Calculated properties

PBEsol ΔSCF on r2SCAN+rVV10 geometries predicts that a surface W atom (bonded to O and 10 W, and to F of the adsorbate; 1.2 Å below the adsorbate-free surface's top heavy atom; one of 3 alike) beside reacted MoF6 (split into F5Mo (on O and W) and F (on W)) on W(110) surface with a 1/2 ML (2×1) oxygen overlayer in threefold sites (coverage 0.88 per nm²) (remark: its lab check passed, but had no case like this; other products may be lower) has a W 4f7/2 binding energy (referenced to the Fermi level, calibrated to one measured line) of 31.73 eV and a W 4f7/2 core-level shift with respect to the substrate line of 0.34 eV.